DFT results

## Sc4C2Bi [R-3m]
PET-MAD-S 1.6 (machine-learned potential) results
incompressibility: 68 GPa

## CuFeSb [R3m, rhombohedral]
SevenNet-l3i5 (machine-learned potential) results
lowest zone-center optical phonon frequency (negative if imaginary): 42.58 cm⁻¹

## RuSbAs [P21/c], (100) surface, 10.8 Å film
r²SCAN results
surface energy: 1.21 J/m²

## HfO₈Ti₂V [Immm, orthorhombic], (010) surface, film 9.8 angstroms in thickness
vdW-DF2 results
electron work function: 5.50 eV

## BaCrO₇P₂ [P1̄, triclinic], neutral V_O defect (site 6 of 7), simulation box of 44 atoms
HSE results
calculated widest DOS gap near the Fermi level E_F: 3.768 eV
calculated occupied-unoccupied gap: 3.768 eV
total magnetic moment per cell: 16 μB
largest single-site spin moment (m_max): 3.361 μB

## NSc₆Sn₂ [Fm3̄m, cubic]
MACE-MPA-0 (machine-learned potential) results
polycrystalline longitudinal sound velocity: 5.374 km s⁻¹
transverse elastic wave velocity in the polycrystal: 2.889 km s⁻¹
Debye temperature Θ_D from the average sound velocity: 350.9 K

## F₃Li₂MoNaO₃ [R3, rhombohedral]
RPA@r2SCAN results
remark: doubtful: it includes the strain energy of another functional's geometry
ΔH_f: -2.59 eV atom⁻¹

## As₂LaZn [P4/nmm, tetragonal]
rev-vdW-DF2 results
calculated band gap: 0.00 eV